compound	space group	case	theory	remark	result
HfReS8Sn2	C2/m	-	GGA-PBEsol	-	bulk modulus 35 GPa
Ta5Mo	P4/mmm	-	HSE12+SOC	-	density of states within about 0.2 eV of the Fermi level 0.866 states/eV per atom
FeP2PtSr	I-4m2	-	GGA-PBEsol	without LO-TO splitting	highest zone-center phonon frequency 388 cm-1
In2N7Sc2Y3	R-3m	-	PET-MAD-S 1.6 (machine-learned potential)	without LO-TO splitting	highest zone-center phonon frequency 609 cm-1
CFe2Si2Y2	C2/m	at 1.5 GPa	GGA-PBEsol	without LO-TO splitting	highest zone-center phonon frequency 885 cm-1
C2Lu3	P-3m1	-	MACE-MPA-0 (machine-learned potential)	-	bulk modulus 87 GPa
ordered Ga0.4Al0.6P0.6As0.4	R3m	+1% biaxial strain in the (0001) plane	r²SCAN	-	lowest optical phonon at the zone centre (negative if imaginary) 54.07 cm⁻¹; mean electronic relative permittivity 8.699; long-wavelength refractive index (mean over directions) 2.949
Ti6HfAl	P-6m2	-	GGA-PBEsol	-	lowest optical phonon at the zone centre (negative if imaginary) 85.58 cm⁻¹
CoMnNiTl	F-43m	-	HSE	-	bulk modulus 95 GPa
HfNiSi3Ti	Amm2	-	GGA-PBEsol	-	bulk modulus 143 GPa
AsCdGeSb	Cc	+2% biaxial strain in the (100) plane	PET-OMat-S (machine-learned potential)	-	lowest optical phonon at the zone centre (negative if imaginary) 38.59 cm⁻¹
Au6Ga3Nb2Ta	Cmmm	-	PET-OMAD-S (machine-learned potential)	without LO-TO splitting	highest zone-center phonon frequency 188 cm-1
BeCl3Rb	Cmc2_1	-	r2SCAN+D3(BJ)	-	static dielectric constant 5.2
ScTe	P-6m2	-	MS-B86bl	-	density of states within about 0.2 eV of the Fermi level 1.239 states/eV per atom; mean Fermi velocity 2.819 10⁵ m/s
BaCaOTe	P6_3mc	-	GGA-PBEsol	-	elastic constant C13 32.64 GPa; elastic constant C33 60.28 GPa; elastic constant C44 22.91 GPa; Poisson's ratio (Hill average) 0.329; longitudinal speed of sound in a polycrystal 3.700 km/s; transverse speed of sound in a polycrystal 1.869 km/s
ordered YTe0.5Se1.5	P-4m2	-	r²SCAN	-	density of states within about 0.2 eV of the Fermi level 0.155 states/eV per atom